DFT-r2SCAN predicts that the (111) surface of MnGa in Pmma has a surface energy of 1.07 J/m².
r²SCAN+rVV10 predicts that the (20-1) surface of BiInS2 in P21/m has a surface energy of 0.53 J/m².